Computed values

## Cd2SiTe4 in I-42m
MACE-MPA-0 (machine-learned potential) results
lowest optical phonon at the zone centre (negative if imaginary): 40.06 cm⁻¹